Calculated properties

Crystal; Symmetry; Case; Functional; Remark; Result
low-density amorphous InGaZnO4 (5.53 g/cm³); -; "In atom (neighbours O at 2.10, 2.11, 2.14 and 2.15 Å; H at 1.86 Å; nearest metal Zn at 3.03 Å; 1.86 Å from the defect) at interstitial H (charge -1; as H on metal; nearest metals In at 1.9 Å, In at 2.3 Å, Ga at 3.2 Å, In at 3.2 Å and In at 3.3 Å)"; LAK ΔSCF on r²SCAN geometries; "not checked against measurements; a learned potential made the glass; usually not the lowest form at this charge; without the cell's charged background, about 0.2 eV higher per unit of positive charge"; In 3d core-level binding energy shift relative to the In average in the defect-free film -0.72 eV
amorphous InGaZnO_x (In/Ga/Zn molar ratio 2/2/1); -; "Ga atom (bonded to 4 O; 2.73 Å from the defect) at interstitial H (charge -1; as H on metal; nearest metals In at 1.9 Å, In at 2.0 Å, Zn at 2.5 Å, Ga at 2.7 Å and Zn at 3.1 Å)"; r2SCAN; "such values missed their lab check; a learned potential made the glass; usually not the lowest form at this charge; includes a lasting rearrangement of the glass"; "C_Q(⁷¹Ga) 15.8 MHz; EFG asymmetry parameter η 0.80"
4H-silicon carbide; P63mc, hexagonal; defect pair of a H interstitial and an O-on-C substitution, 4H polytype, charge 0, spin 1/2, on the quasi-cubic site of C, about C1 symmetry, nucleus: H with 2 Si at 1.55 to 1.74 Å, part of the defect, 1.74 Å from the atom with the most spin; DD-PBE0 on HSE06 geometries; this charge is never the stable one; "¹H Fermi contact coupling -49.6 MHz; axial component b of the ¹H hyperfine tensor (with A∥ = a + 2b) 17.0 MHz; Voronoi spin population of the atom 0.085 electrons"
gas-phase ion-pair formation e⁻ + SiEt3Cl → SiEt2Cl⁻ + C2H5⁺ + e⁻; -; -; PBE0-D3(BJ)//ωB97X-D3(BJ); not checked against measurements; thermochemical threshold Eth(0 K) 10.32 eV
ruthenium; P63/mmc, hexagonal; free-standing (0001) slab, 1.07 nm thick,, 5 ML, T = 300 K, I ∥ [1-100]; r2SCAN; not checked against measurements; "width-normalized ballistic conductance 23.9 G₀/nm; ballistic electrical conductance divided by cross-section area 1.74 ×10¹⁵ S/m²; Sharvin conductance per unit area relative to the bulk value 1.24; conductivity relative to bulk at the same constant relaxation time 1.02"
zinc-blende InAs; F-43m; interstitial N; HSE06; "a lower state may be missing; this method missed its lab check"; "highest stable charge q 1 e; lowest stable charge state 0.00 e"
w-GaN:Lu with Lu at 33.3% of cation sites; -; (0001) film, equibiaxial strain +1%, one SQS realization, cell contents Ga32Lu16N48; r2SCAN; not checked against measurements; "static dielectric constant perpendicular to c at fixed strain 10.76; static dielectric constant along c at fixed strain 13.69"
gallium arsenide; F-43m, cubic; ordered alloy with Zn substituting for 1 of 8 Ga atoms, cell formula Ga7ZnAs8, SG F-43m, charge 0, tensile axis [111], other σij = 0; r2SCAN; -; "transverse strain along [1-10] at 15% tensile strain -2.0 %; transverse strain along [1-10] at 16.5% tensile strain -2.0 %; transverse strain along [1-10] at 17.5% tensile strain -2.0 %; transverse strain along [1-10] at 18.8% tensile strain -2.0 %; transverse strain along [1-10] at 20% tensile strain -1.8 %"
oxygen vacancy (V_O) in amorphous indium gallium oxide with In:Ga = 1:2; -; realization no. 4 of the 180-atom cell; HISS + transition-state theory with r²SCAN prefactors; "a learned potential made the glass; not checked against measurements; corrected for the glass's own relaxation"; "activation energy of the defect diffusion coefficient, charge +2, 100–400 °C 1.53 eV; log10 of the diffusion prefactor in cm²/s (charge +2, 100 to 400 °C) -1.1"
clean C54-TiSi2(001) slab; -; "C atom (bonded to O and W; C-O 1.14 Å, C-W 2.08 Å) of intact adsorbed W(CO)6, surface coverage 0.64 nm⁻²"; r²SCAN+rVV10; "the thin slab distorts; the surface is metastable, as it has a lower form; at best metastable, as a reacted form is lower"; perpendicular height above the outermost heavy atom of the adsorbate-free substrate 3.5 Å
organosilica glass (SiCOH) with Si:CH3 = 3:1 (model composition Si30C10O55H30); -; one H2 molecule, static structure, most stable location in one simulation box, center-to-nearest-atom distance in undisturbed glass: 2.77 Å, shortest H···H contact: 2.82 Å; r²SCAN+rVV10; the glass is a bond-switching model; "ω_harm of the guest (highest mode, fixed host) 4360 cm-1; rigid-host harmonic frequency ω of guest mode 2 (in descending order of frequency) 230 cm-1; harmonic wavenumber ν̃ of the 3rd highest guest mode in a rigid glass matrix 200 cm-1; harmonic wavenumber ν̃ of the 4th highest guest mode in a rigid glass matrix 120 cm-1; harmonic wavenumber ν̃ of the 5th highest guest mode in a rigid glass matrix 120 cm-1"
rutile TiO2; -; (110) film strained 25% of the way to the lattice of MoO2, space group Imma, the ideal rutile cell's axes a ≤ b; r²SCAN+rVV10; "this method missed its lab check; r2SCAN+rVV10 missed a lab check of how strain shifts anatase's soft mode; undoped rutile TiO2 comes out much too soft"; "soft TO mode frequency for E ∥ a 102 cm-1; wavenumber of the soft transverse optical phonon polarised along b 102 cm-1; soft phonon frequency for polarization along c 99 cm-1; a-axis soft-mode contribution normalized to the a-axis ionic dielectric constant 0.18; fraction of the b-axis ionic permittivity due to the soft mode 0.18; relative weight of the soft mode in the phonon part of the permittivity (E ∥ c) 0.17"
zincblende SiGe; F-43m, cubic; Zn interstitial, ordered phase of the alloy, minimum-energy defect configuration at each q; HSE06; "a charge isn't stable at this strain; not checked against measurements"; defect level E(+2/+1) − Ev, (001) biaxial strain of +2% -0.040 eV
a free-standing (101) film of 6 cation layers cut from rutile (P42/mnm) GeO2; -; 2×1 cell, with 2 H2O taken up on each face per 46 Å² cell; r²SCAN on r²SCAN+rVV10 geometries; the same calculation in r2SCAN+rVV10 missed its lab check; "surface energy per unit area (mean of both faces, relative to the crystal and free H2O at 0 K) 0.57 J m⁻²; average adsorption energy E_ads per H2O molecule, referenced to the clean slab (negative if favourable) -1.765 eV"
amorphous Si3N4 with 4.3 NH2 and 4.3 NH per nm²; -; "MoCl5 adsorbed on a full inhibitor layer of CF3COOH (bound by CF3COOH + NH2* → C2O2F3* + NH3; 3.4 per nm²), less one molecule per cell,, 1.16 nm² cell, gas at 10 Pa"; transition-state theory on optB88-vdW//r²SCAN+rVV10; "not checked against measurements; one patch of a glass that a learned potential made; the slab has a lower form; with estimated vibrations"; log10 θ_mol,eq (fractional, non-reactive) at 400 °C -5.0
oxygen vacancy (V_O) in a-In2O3; -; EF at the CBM, referenced to ½O2; HSE06; "a learned potential made the glass; not checked against measurements"; "standard deviation across samples of the minimum formation energy over all sites, charge +2 0.17 eV; standard deviation across samples of the minimum formation energy over all sites, charge 0 0.18 eV"
prereaction complex for gas-phase formation of Ta(CH3O)Cl4 and HCl from TaCl5 and CH3OH by protonolysis; -; spin singlet; r²SCAN-D4//ωB97X-D3(BJ); not checked against measurements; enthalpy relative to the separated reactants at 298 K -84.2 kJ mol⁻¹
one Xe atom on free-standing graphene with a ten-atom hole (two fused rings) whose 8 rim atoms each carry one H; -; -; transition-state theory on RPBE-D3(0) on r²SCAN+rVV10 geometries; "not checked against measurements; rough, by a factor of ten or more; no tunnelling"; "base-10 logarithm of the membrane-crossing rate per opening in s⁻¹ from the gas phase at 1 bar and 25 °C 0.3; base-10 logarithm of the membrane-crossing rate per opening in s⁻¹ from the gas phase at 1 bar and 400 °C 3.5"
amorphous InGaZnO_x (In/Ga/Zn molar ratio 1/2/1); -; "In atom (with a share of the trapped electrons; neighbours O at 2.19, 2.25, 2.25, 2.28 and 2.31 Å; nearest metal Ga at 2.76 Å; 1.67 Å from the defect) at an O vacancy (charge 0; the missing O was bonded to 1 In, 2 Ga and 1 Zn; nearest metals Ga at 1.6 Å, In at 1.7 Å, Ga at 2.5 Å, Zn at 2.6 Å and In at 3.8 Å)"; r²SCAN ΔSCF; "not checked against measurements; a learned potential made the glass"; In 3d core-level binding energy shift relative to the In average in the defect-free film -0.35 eV
complexation reaction [B(OH)3] + H4SiO4 ⇌ [B(H3SiO4)(OH)2] + H2O in aqueous medium; -; ligand, in any protonation state: silicate; LC-ωPBE-D3(BJ)/SMD//B3LYP-D4 with no outer waters; not checked against measurements, and ωB97M-V/SMD's mean absolute error on binding constants is 8.1 log units; common logarithm of the reaction equilibrium constant at 25 °C -1.6
amorphous SiO2 with 4.1 OH groups/nm²; -; "N atom (in C2H8NSi; bonded to 2 C and Si; accepting an H bond from O) of the adsorbed product of the step O-SiH(NMe2)2* → O-SiH2(NMe2)* + MeN=CH2 (earlier: SiH(NMe2)3 binds at O-H and loses NMe2 as HNMe2), surface coverage 0.69 nm⁻²"; PBEsol ΔSCF on r²SCAN+rVV10 geometries; "not checked against measurements; one small patch, and a learned potential made the glass; the surface is metastable, as it has a lower form; the product may have lower forms"; N 1s BE shift relative to N coordinated to 2 C and one Si in tris(dimethylamino)silane (TDMAS) vapor 1.04 eV
Mg3Ir; P63/mmc, hexagonal; structure optimized with r2SCAN; LAK; -; "ρλ along the a axis at constant λ 16.6 ×10⁻¹⁶ Ω m²; (ρ₀λ)_c, constant mean free path 13.4 ×10⁻¹⁶ Ω m²; ρλ product (constant mean free path, from the direction-averaged conductivity) 15.4 ×10⁻¹⁶ Ω m²"
the reaction H2O* + I* → HI* + OH* on Si-terminated NbSi2(10-12); -; -; optB88-vdW//rev-vdW-DF2; the same calculation in rev-vdW-DF2 missed its lab check; barrier height from the separately adsorbed reactants 0.71 eV
Al/F co-substituted rutile TiO2 (1 Ti-site Al and 1 O-site F per 8 f.u.); -; pseudomorphic (101) film on MoO2, lowest-energy arrangement identified, space group P1, parent rutile axes, single-domain constant-strain response at 0 K; r²SCAN+rVV10 with PBEsol's Born charges and ε∞; "this method missed its lab check; functionals disagree on how polar it is; for one orientation of the dopants; the cell is polar, so this may be a frozen ferroelectric's response; undoped rutile TiO2 comes out much too soft"; "average static permittivity ⟨εs⟩ 155; through-thickness static relative permittivity 114; static κ along the a axis 103; static εr along b 175; static dielectric constant along c 187"